{"compound": "Sr2BiNbO6", "space_group": "I4/m, tetragonal", "system": "P = 5 GPa", "method": "DFT (LDA)", "hole mass (harmonic mean over directions) [m_e]": 0.422}
{"compound": "Sr2HfTiO6", "space_group": "C2/m, monoclinic", "system": "fixed Sr2HfSnO6 cell", "method": "DFT-r2SCAN", "remark": "doubtful", "hole mass (harmonic mean over directions) [m_e]": 1.708}
{"compound": "wurtzite MgSe", "space_group": "P6_3mc, hexagonal", "system": "+5.4% [0001]/[11-20] shear strain", "method": "PBEsol+D3", "hole mass (harmonic mean over directions) [m_e]": 0.508, "energy relative to the unstrained cell [meV/atom]": 3.255, "shear stress [GPa]": 0.760}
{"compound": "Ca2H3PO6", "space_group": "P-62m, hexagonal", "system": "uniaxial strain ∥ [0001]: +1.2%", "method": "DFT-r2SCAN", "remark": "doubtful", "hole mass (harmonic mean over directions) [m_e]": 1.791}
{"compound": "LiAgClBr", "space_group": "P4/mmm, tetragonal", "method": "DFT-PBE", "hole mass (harmonic mean over directions) [m_e]": 0.569, "shear modulus (Hill average) [GPa]": 11.01, "Young's modulus (Hill average) [GPa]": 29.90, "elastic constant C11 [GPa]": 48.60, "elastic constant C12 [GPa]": 25.39}
{"compound": "YBiIn2O6", "space_group": "P-3m1, trigonal", "system": "+4.5% (0001) biaxial strain", "method": "DFT-PBE", "hole mass (harmonic mean over directions) [m_e]": 1.989}
{"compound": "Te3MoO12", "space_group": "R-3, rhombohedral", "system": "+1% biaxial (0001) strain at constant perpendicular cell length", "method": "DFT-PBE", "remark": "doubtful", "hole mass (harmonic mean over directions) [m_e]": 6.512, "energy relative to the unstrained cell [meV/atom]": 1.515}
{"compound": "BrF3", "space_group": "Cmc2_1, orthorhombic", "method": "DFT (LDA)", "remark": "doubtful: it relaxed to a cell whose proportions differ from the given one's by over 8%", "hole mass (harmonic mean over directions) [m_e]": 1.400}